According to WC, a neutral Ge vacancy (site 2 of 2) in Ge3N4 (space group P31c) (28-atom cell, N-rich) (remark: doubtful: it includes the strain energy of another functional's geometry) has a formation energy E$_f$ of 9.31 eV. According to SevenNet-0 (machine-learned potential), the neutral point defect $\mathrm{V_{Ta}}$ in orthorhombic Ta$_2$F (space group Fmmm) (Ta-rich limit, 36-atom supercell) (remark: doubtful: it relaxed to a cell whose proportions differ from the given one's by over 8%) has a formation energy E$_f$ of 0.90 eV. According to DFT (PBEsol), a neutral Co-on-Fe antisite in FeCo3 (space group P4/mmm) (32-atom cell, Co-rich) has a formation energy E$_f$ of 0.04 eV. At the DFT (r2SCAN) level, the neutral point defect $\mathrm{V_{In}}$ in monoclinic Sc$_2$In$_2$AlN$_5$ (space group C2/m) (30-atom supercell, referenced to the pure elements) shows a formation energy E$_f$ of 4.80 eV. According to DFT-LDA, the neutral point defect $\mathrm{V_{Ge}}$ in rhombohedral Y$_2$GeI$_2$ (space group R$\bar{3}$m) (35-atom supercell, referenced to the pure elements) (remark: doubtful: it includes the strain energy of another functional's geometry) has a formation energy E$_f$ of 2.52 eV. At the SevenNet-0 (machine-learned potential) level, the neutral point defect $\mathrm{Ga_{i}}$ in α-Ga (32-atom supercell, referenced to the pure elements) (remark: doubtful: it relaxed to a cell whose proportions differ from the given one's by over 8%) shows a formation energy E$_f$ of 0.62 eV. At the DFT (PBEsol) level, the neutral point defect $\mathrm{V_{S}}$ in rhombohedral Zn$_2$SSe (space group R3m) (28-atom supercell, referenced to the pure elements) shows a formation energy E$_f$ of 3.69 eV. According to SevenNet-l3i5 (machine-learned potential), a neutral Al-on-Co antisite in IrCoCu2Al4 (space group Cmm2) (32-atom cell, from the pure elements) has a formation energy E$_f$ of 1.21 eV.